CH₂CHCHCH₂* → CH₂CHCHCH* + H* on Ru(10-15) by rev-vdW-DF2 => C-H distance in the transition state (breaking bond) 1.61 Å, magnitude of the transition state's imaginary frequency (rigid slab) 838 cm-1, net Bader charge on the adsorbate in the transition state -0.48 e, zero-point correction to the forward barrier -0.14 eV
CH₃CH(CH)OH* → CH₃C(CH)OH* + H* on Rh(111) by rev-vdW-DF2 => C-H distance in the transition state (breaking bond) 1.57 Å, magnitude of the transition state's imaginary frequency (rigid slab) 754 cm-1, net Bader charge on the adsorbate in the transition state -0.10 e, zero-point correction to the forward barrier -0.17 eV
CH₂* → CH* + H* on Ir(111) precovered with 5.8 I/nm², surface cell area 1.03 nm² by rev-vdW-DF2 (remark: the saddle is mainly another motion than the bond's breaking) => C-H distance in the transition state (breaking bond) 1.15 Å, magnitude of the transition state's imaginary frequency (rigid slab) 165 cm-1, net Bader charge on the adsorbate in the transition state -0.24 e, zero-point correction to the forward barrier -0.06 eV
surface decomposition of CH₃CHCHC* to CH₂CHCHC* + H* on the Si termination of CoSi₂(111) by rev-vdW-DF2 => C-H distance in the transition state (breaking bond) 1.62 Å, magnitude of the transition state's imaginary frequency (rigid slab) 922 cm-1, net Bader charge on the adsorbate in the transition state -0.99 e, zero-point correction to the forward barrier -0.18 eV
splitting of cyclo[CCCH₂CHCHCHCHCH] into cyclo[CCCHCHCHCHCHCH] and atomic hydrogen on silicon-terminated IrSi(011) (all species adsorbed, axes b < a < c) by rev-vdW-DF2 (remark: the barrier may be far too high, as the path may not begin at the reactant's lowest pose) => C-H distance in the transition state (breaking bond) 1.61 Å, magnitude of the transition state's imaginary frequency (rigid slab) 744 cm-1, net Bader charge on the adsorbate in the transition state -1.32 e, zero-point correction to the forward barrier -0.19 eV
dissociation of surface-bound cyclo[CH₂CH₂CH₂CH₂CH₂] into cyclo[CH₂CH₂CH₂CH₂CH]* and H* on TaSi₂(10-12) terminated by Si by rev-vdW-DF2 (remark: the barrier may be too low, as DFT didn't follow the whole path) => C-H distance in the transition state (breaking bond) 1.79 Å, magnitude of the transition state's imaginary frequency (rigid slab) 398 cm-1, net Bader charge on the adsorbate in the transition state -0.60 e, zero-point correction to the forward barrier -0.16 eV
CH₃CCHCCH₃* → CH₃CCHCCH₂* + H* on Co/Si-terminated CoSi(100) by rev-vdW-DF2 => C-H distance in the transition state (breaking bond) 1.73 Å, magnitude of the transition state's imaginary frequency (rigid slab) 555 cm-1, net Bader charge on the adsorbate in the transition state -1.04 e, zero-point correction to the forward barrier -0.12 eV
reaction CH₂C(O)CHCHCH* + O* → CH₂C(O)CHCCH* + OH* on the Mo(110) surface by rev-vdW-DF2 => C-H distance in the transition state (breaking bond) 1.61 Å, H-O distance in the transition state (forming bond) 1.30 Å, magnitude of the transition state's imaginary frequency (rigid slab) 1603 cm-1, net Bader charge on the adsorbate in the transition state -2.79 e, zero-point correction to the forward barrier -0.16 eV
the reaction CHNCC* → CCNC* + H* on Al/Co-terminated CoAl(110) by rev-vdW-DF2 (remark: the program warned about an electronic state) => C-H distance in the transition state (breaking bond) 1.52 Å, magnitude of the transition state's imaginary frequency (rigid slab) 589 cm-1, net Bader charge on the adsorbate in the transition state -1.62 e, zero-point correction to the forward barrier -0.17 eV
the reaction CH3CCHC* → CH2CCHC* + H* on Ni(111) by rev-vdW-DF2 => C-H distance in the transition state (breaking bond) 1.56 Å, magnitude of the transition state's imaginary frequency (rigid slab) 917 cm-1, net Bader charge on the adsorbate in the transition state -0.76 e, zero-point correction to the forward barrier -0.14 eV
reaction Ir(Me-amd)* → Ir(CH3NC(CH3)NCH2)* + H* on Al/Ir-terminated IrAl(110), Me-amd: N,N'-dimethylacetamidinate by rev-vdW-DF2 => C-H distance in the transition state (breaking bond) 1.70 Å, magnitude of the transition state's imaginary frequency (rigid slab) 422 cm-1, net Bader charge on the adsorbate in the transition state -0.81 e, zero-point correction to the forward barrier -0.15 eV
the reaction CH3NH2* → CH2NH2* + H* on Al-terminated Al3Ti(110) by rev-vdW-DF2 => C-H distance in the transition state (breaking bond) 1.52 Å, magnitude of the transition state's imaginary frequency (rigid slab) 1349 cm-1, net Bader charge on the adsorbate in the transition state -0.80 e, zero-point correction to the forward barrier -0.19 eV